DFT results

clean W(110) surface, reaction HfCp(NMe2)3 → C11H22HfN3* + H* (by C-H scission; HfCp(NMe2)3 = (cyclopentadienyl)tris(dimethylamido)hafnium) at a full inhibitor layer of C6H6 (bound by C6H6 → C6H5* + ½ H2; 2.7 per nm²), supercell area 1.48 nm², p_gas = 10 Pa by transition-state theory on r2SCAN+rVV10 (remark: not checked against measurements; with estimated vibrations) => Arrhenius activation energy of the reaction from the adsorbed state (250 °C) 1.40 eV, log10 of the prefactor of the reaction from the adsorbed state in s⁻¹ (250 °C) 8.2, log10 of the rate constant of the reaction from the adsorbed state in s⁻¹ (250 °C) -5.3, log10 of the reaction probability per collision (250 °C) -16.7
α-cristobalite SiO2(101) with 4.9 Cl per nm², reaction Cl* + BuSH → SBu* + HCl (BuSH = butanethiol), 1.63 nm² cell, gas at 10 Pa by transition-state theory on HSE06-D3(BJ)//r2SCAN+rVV10 (remark: r2SCAN+rVV10 missed its lab check on sticking probabilities) => Arrhenius activation energy of the reaction from the adsorbed state (250 °C) 1.42 eV, log10 of the rate constant of the reaction from the adsorbed state in s⁻¹ (250 °C) -2.2, log10 of the reverse rate constant in s⁻¹ (250 °C) 0.4, log10 of the reaction probability per collision (250 °C) -15.5
amorphous Al2O3 with 7.2 OH/nm², reaction O-H* + MoO2Cl2 → O-MoO2Cl* + HCl at a full inhibitor layer of butyltrihydroxysilane (bound by Si(nBu)(OH)3 + OH* → SiC4H11O3* + H2O; 3.6 per nm²), less one molecule per cell,, supercell area 1.11 nm², p_gas = 10 Pa by transition-state theory on HSE06-D3(BJ)//r2SCAN+rVV10 (remark: not checked against measurements; an unconfirmed saddle; one patch of a glass that a learned potential made; the slab has a lower form; with estimated vibrations) => Arrhenius activation energy of the reaction from the adsorbed state (400 °C) 0.17 eV, log10 of the rate constant of the reaction from the adsorbed state in s⁻¹ (400 °C) 11.9, log10 of the reverse rate constant in s⁻¹ (400 °C) 13.0, log10 of the reaction probability per collision (400 °C) 0.0
amorphous TiO2 with 4.1 OH/nm², reaction O-H* + SiMe3(NMe2) → O-SiMe3* + HNMe2 (SiMe3(NMe2) = (dimethylamino)trimethylsilane), supercell area 1.46 nm², p_gas = 10 Pa by transition-state theory on HSE06-D3(BJ)//r2SCAN+rVV10 (remark: r2SCAN+rVV10 missed its lab check on sticking probabilities; one patch of a glass that a learned potential made) => Arrhenius activation energy of the reaction from the adsorbed state (250 °C) 0.41 eV, log10 of the rate constant of the reaction from the adsorbed state in s⁻¹ (250 °C) 8.8, log10 of the reverse rate constant in s⁻¹ (250 °C) 2.3, log10 of the reaction probability per collision (250 °C) -0.1
amorphous Si3N4 film surface with NH2 and NH site densities of 4.3 and 4.3 nm⁻², respectively, reaction [C5H7O2]* + Mo(MeCp)(CO)2(NO) → [C5H7O2]Mo(MeCp)(CO)(NO)* + CO (Mo(MeCp)(CO)2(NO) = dicarbonyl(methylcyclopentadienyl)(nitrosyl)molybdenum) at a full inhibitor layer of acetylacetone (enol) (bound by Hacac + NH2* → C5H7O2* + NH3; 3.4 per nm²), supercell area 1.16 nm², p_gas = 10 Pa by transition-state theory on rev-vdW-DF2//r2SCAN+rVV10 (remark: not checked against measurements; from a constrained structure, not a true saddle; its edge-sharing tetrahedra may be unusually reactive; one patch of a glass that a learned potential made; the slab has a lower form; with estimated vibrations) => Arrhenius activation energy of the reaction from the adsorbed state (250 °C) 1.61 eV, log10 of the rate constant of the reaction from the adsorbed state in s⁻¹ (250 °C) -3.1, log10 of the reverse rate constant in s⁻¹ (250 °C) 7.6, log10 of the reaction probability per collision (250 °C) -16.8
clean Ru(0001) surface, reaction HfCp(NMe2)3 → C11H22HfN3* + H* (by C-H scission; HfCp(NMe2)3 = (cyclopentadienyl)tris(dimethylamido)hafnium) at a full inhibitor layer of pivalic acid (bound by tBuCOOH → C5H9O2* + ½ H2; 3.8 per nm²), supercell area 1.57 nm², p_gas = 10 Pa by transition-state theory on optB88-vdW//r2SCAN+rVV10 (remark: not checked against measurements; with estimated vibrations) => Arrhenius activation energy of the reaction from the adsorbed state (250 °C) 1.96 eV, log10 of the rate constant of the reaction from the adsorbed state in s⁻¹ (250 °C) -10.5, log10 of the reaction probability per collision (250 °C) -22.7
TiN (100), bare, reaction Ru(EtCp)2 → C14H17Ru* + H* (by C-H scission, on the surface's metal atoms; Ru(EtCp)2 = bis(ethylcyclopentadienyl)ruthenium) at a full inhibitor layer of butanethiol (bound by BuSH → C4H9S* + ½ H2; 5.6 per nm²), supercell area 1.78 nm², p_gas = 10 Pa by transition-state theory on rev-vdW-DF2//r2SCAN+rVV10 (remark: not checked against measurements; from a constrained structure, not a true saddle; its electronic state is in doubt; the inhibitors move aside, over an unknown barrier; the reference layer relaxed to a lower form; with estimated vibrations) => Arrhenius activation energy of the reaction from the adsorbed state (250 °C) 4.15 eV, log10 of the rate constant of the reaction from the adsorbed state in s⁻¹ (250 °C) -26.5
native cobalt oxide, modelled as wurtzite CoO(0001) with 5.7 bridging OH/nm², reaction O-H* + hexyne → O-(hexyne·H)* (hexyne = 3-hexyne), supercell area 1.40 nm², p_gas = 10 Pa by transition-state theory on r2SCAN+rVV10 (remark: this method missed its lab check on sticking probabilities; a lower path may exist) => Arrhenius activation energy of the reaction from the adsorbed state (250 °C) 1.10 eV, log10 of the prefactor of the reaction from the adsorbed state in s⁻¹ (250 °C) 11.1, log10 of the rate constant of the reaction from the adsorbed state in s⁻¹ (250 °C) 0.5, log10 of the reverse rate constant in s⁻¹ (250 °C) -9.0, log10 of the reaction probability per collision (250 °C) -9.9
bare Mo(110), reaction HfCp(NMe2)3 → C11H22HfN3* + H* (by C-H scission; HfCp(NMe2)3 = (cyclopentadienyl)tris(dimethylamido)hafnium), 1.12 nm² cell, gas at 10 Pa by transition-state theory on r2SCAN+rVV10 (remark: this method missed its lab check on sticking probabilities; crowded by its periodic images) => Arrhenius activation energy of the reaction from the adsorbed state (250 °C) 0.31 eV, log10 of the prefactor of the reaction from the adsorbed state in s⁻¹ (250 °C) 13.0, log10 of the rate constant of the reaction from the adsorbed state in s⁻¹ (250 °C) 9.9, log10 of the reverse rate constant in s⁻¹ (250 °C) 1.6, log10 of the reaction probability per collision (250 °C) 0.0
clean Cu(111) surface, reaction MoO2Cl2 → MoO2Cl* + Cl* at a full inhibitor layer of ethanol (bound by EtOH → C2H5O* + ½ H2; 4.7 per nm²), less one molecule per cell,, supercell area 1.48 nm², p_gas = 10 Pa by transition-state theory on optB88-vdW//r2SCAN+rVV10 (remark: not checked against measurements; the inhibitors move aside, over an unknown barrier; with estimated vibrations) => Arrhenius activation energy of the reaction from the adsorbed state (400 °C) 0.20 eV, log10 of the rate constant of the reaction from the adsorbed state in s⁻¹ (400 °C) 11.7, log10 of the reverse rate constant in s⁻¹ (400 °C) 11.5, log10 of the forward rate per site in s⁻¹, ignoring the reverse reaction (400 °C) 4.2
a-Si2N2O surface with 1.7 NH2 nm⁻², 3.4 OH nm⁻² and 3.4 NH nm⁻², reaction O-H* + BCl3 → O-BCl2* + HCl, supercell area 1.18 nm², p_gas = 10 Pa by transition-state theory on ωB97M-V//r2SCAN+rVV10 (remark: r2SCAN+rVV10 missed its lab check on sticking probabilities; a lower path may exist; a proton moves first, over the path's highest saddle; includes a surface proton's move; its edge-sharing tetrahedra may be unusually reactive; one patch of a glass that a learned potential made; the slab has a lower form) => Arrhenius activation energy of the reaction from the adsorbed state (250 °C) 0.26 eV, log10 of the rate constant of the reaction from the adsorbed state in s⁻¹ (250 °C) 10.8
hydroxylated monoclinic ZrO2(-111), with 4.5 bridging OH per nm², reaction Ru(tmm)(CO)3 → Ru(tmm)(CO)2* + CO (Ru(tmm)(CO)3 = tricarbonyl(trimethylenemethane)ruthenium) at a full inhibitor layer of acetylacetone (enol) (bound by Hacac + OH* → C5H7O2* + H2O; 3.0 per nm²), less one molecule per cell,, 1.33 nm² cell, gas at 10 Pa by transition-state theory on ωB97M-V//r2SCAN+rVV10 (remark: not checked against measurements; a spectator ligand has slipped on or left its metal; the reference layer relaxed to a lower form; with estimated vibrations) => Arrhenius activation energy of the reaction from the adsorbed state (250 °C) 1.94 eV, log10 of the rate constant of the reaction from the adsorbed state in s⁻¹ (250 °C) -5.8, log10 of the reverse rate constant in s⁻¹ (250 °C) 8.6, log10 of the reaction probability per collision (250 °C) -17.9